Calculated properties

Within harmonic transition-state theory on rev-vdW-DF2, the reaction N2H4* → NH2NH* + H* on Mo(110) precovered with 1.1 PhEt per nm² (1.75 nm² cell, PhEt: ethylbenzene) (remark: this method missed its lab check on clean surfaces' barriers) is found to have a log10(k_1/s⁻¹), forward step, T = 200 °C of 9.1, a log10(k_1/s⁻¹), forward step, T = 300 °C of 9.8, a log10(k_1/s⁻¹), forward step, T = 400 °C of 10.2 and a common logarithm of the rate constant of the back reaction in s⁻¹ per site, at 300 °C and unit coverages of -2.3. SiN* → N* + Si* on Ru(0001) was studied in harmonic transition-state theory on RPBE//rev-vdW-DF2, where its log10(k_1/s⁻¹), forward step, T = 200 °C equals 9.0, its log10(k_1/s⁻¹), forward step, T = 300 °C equals 9.6, its log10(k_1/s⁻¹), forward step, T = 400 °C equals 10.0 and its common logarithm of the rate constant of the back reaction in s⁻¹ per site, at 300 °C and unit coverages equals 5.5.